DFT results

crystal & symmetry & expt. & theory & result \\
\hline
Ni₃InAs & No. 57 & - & r²SCAN & ρ_calc 8.88 g/cm3; signed distance to the hull of all other phases (positive above) 24 meV per atom; energy of cohesion 4.06 eV atom⁻¹; DOS at EF 0.49 per eV per atom \\
BaSr₂IF₅ & No. 129 & - & r²SCAN & ρ_calc 4.66 g/cm3; energy of cohesion 5.12 eV atom⁻¹ \\
SrCaSn2O6 & Pmc21 & - & r²SCAN+rVV10 & ρ_calc 6.01 g/cm3; signed distance to the hull of all other phases (positive above) 11 meV per atom; energy of cohesion 5.35 eV atom⁻¹ \\
Ba₂PtH₄ & No. 59 & - & r²SCAN+rVV10 & ρ_calc 6.07 g/cm3; energy of cohesion 3.50 eV atom⁻¹ \\
KInTe2 & R3m & - & r²SCAN+rVV10 & ρ_calc 4.38 g/cm3; signed distance to the hull of all other phases (positive above) 261 meV per atom; energy of cohesion 2.76 eV atom⁻¹; DOS at EF 0.19 per eV per atom \\
Sc₅Se₅S₃ & No. 4 & - & r²SCAN+rVV10 & ρ_calc 3.92 g/cm3; signed distance to the hull of all other phases (positive above) 105 meV per atom; energy of cohesion 5.26 eV atom⁻¹; DOS at EF 0.34 per eV per atom \\
Ra₃Ge₂Si₂Se & No. 62 & - & r²SCAN+rVV10 & ρ_calc 5.90 g/cm3; signed distance to the hull of all other phases (positive above) 33 meV per atom; energy of cohesion 4.08 eV atom⁻¹ \\
Ca5ScS6 & P-3m1 & - & r²SCAN & ρ_calc 2.76 g/cm3; signed distance to the hull of all other phases (positive above) 27 meV per atom; energy of cohesion 5.06 eV atom⁻¹; DOS at EF 0.15 per eV per atom \\
SrNiO₃ & No. 165 & - & r²SCAN+U & ρ_calc 5.38 g/cm3; signed distance to the hull of all other phases (positive above) -45 meV per atom \\
Cs₂Mo₆Te₃Se₃ & No. 174 & - & r²SCAN+rVV10 & ρ_calc 6.29 g/cm3; signed distance to the hull of all other phases (positive above) 10 meV per atom; energy of cohesion 4.52 eV atom⁻¹; DOS at EF 0.03 per eV per atom \\
Cs₂PrTe₂I & No. 164 & - & r²SCAN & ρ_calc 4.70 g/cm3; signed distance to the hull of all other phases (positive above) 30 meV per atom \\
KZnGaP₂ & No. 119 & - & r²SCAN & ρ_calc 3.56 g/cm3; signed distance to the hull of all other phases (positive above) 85 meV per atom; energy of cohesion 2.87 eV atom⁻¹ \\
Ta8SbSe & Pmm2 & - & r²SCAN & ρ_calc 14.69 g/cm3; signed distance to the hull of all other phases (positive above) 177 meV per atom; energy of cohesion 6.95 eV atom⁻¹; DOS at EF 0.61 per eV per atom \\
Bi2Re2O9 & Pbcn & - & r²SCAN & ρ_calc 9.08 g/cm3; signed distance to the hull of all other phases (positive above) -2 meV per atom; energy of cohesion 5.10 eV atom⁻¹; DOS at EF 0.16 per eV per atom \\
Cu₃Si₄O₁₀(OH)₂ & No. 15 & - & r²SCAN+U+rVV10 & ρ_calc 3.65 g/cm3; signed distance to the hull of all other phases (positive above) 17 meV per atom \\
UZrN₂ & No. 166 & - & GGA-PBEsol & ρ_calc 11.63 g/cm3; signed distance to the hull of all other phases (positive above) 1 meV per atom; DOS at EF 0.98 per eV per atom \\
TmAgSe₂ & No. 62 & TmAgSe2 (orthorhombic, AgErSe2 type, P212121): density = 7.35 g/cm³ (X-ray density) & r²SCAN & ρ_calc 7.29 g/cm3; signed distance to the hull of all other phases (positive above) 0 meV per atom \\
Hf₁₀Pt₃B₁₇ & No. 63 & - & r²SCAN & ρ_calc 12.89 g/cm3; signed distance to the hull of all other phases (positive above) 24 meV per atom; energy of cohesion 7.26 eV atom⁻¹; DOS at EF 0.17 per eV per atom \\
Li₃CuCl₄ & No. 31 & - & r²SCAN & ρ_calc 2.34 g/cm3; energy of cohesion 3.42 eV atom⁻¹ \\
MoAlGe & Cmcm & - & r²SCAN & ρ_calc 7.17 g/cm3; signed distance to the hull of all other phases (positive above) 136 meV per atom; energy of cohesion 4.49 eV atom⁻¹; DOS at EF 0.65 per eV per atom \\
LiGdHg₁₀Se₄S₈ & No. 1 & - & r²SCAN+rVV10 & ρ_calc 7.17 g/cm3; signed distance to the hull of all other phases (positive above) 90 meV per atom; energy of cohesion 2.49 eV atom⁻¹ \\
WMoSe₂S₂ & No. 187 & - & r²SCAN+rVV10 & ρ_calc 7.19 g/cm3; signed distance to the hull of all other phases (positive above) 13 meV per atom; energy of cohesion 5.15 eV atom⁻¹ \\
PdAuRe₂N₄ & No. 51 & - & r²SCAN & ρ_calc 13.32 g/cm3; signed distance to the hull of all other phases (positive above) -6 meV per atom; energy of cohesion 5.33 eV atom⁻¹; DOS at EF 0.18 per eV per atom \\
LiSc₂(SH)S₃ & No. 6 & - & r²SCAN & ρ_calc 2.38 g/cm3; signed distance to the hull of all other phases (positive above) 51 meV per atom; energy of cohesion 4.64 eV atom⁻¹ \\